{"compound": "europium rhenium oxide (Eu6ReO12)", "space_group": "R-3, rhombohedral", "method": "r2SCAN", "Eu 5d orbital occupancy per atom": 1.1, "mean energy of the filled europium 5d states measured from the Fermi level [eV]": -3.73, "Eu 4f orbital occupancy per atom": 6.3, "mean energy of the filled europium 4f states measured from the Fermi level [eV]": -1.10, "Re 5d orbital occupancy per atom": 3.8, "mean energy of the filled rhenium 5d states measured from the Fermi level [eV]": -6.71}
{"compound": "Ba-Ni-Bi compound BaNi2Bi2", "space_group": "C2/m, monoclinic", "method": "r2SCAN", "Ba 5p orbital occupancy per atom": 6.0, "mean energy of the filled barium 5p states measured from the Fermi level [eV]": -13.95, "Ni 3d orbital occupancy per atom": 9.0, "mean energy of the filled nickel 3d states measured from the Fermi level [eV]": -1.53, "Bi 6s orbital occupancy per atom": 1.8, "mean energy of the filled bismuth 6s states measured from the Fermi level [eV]": -11.26}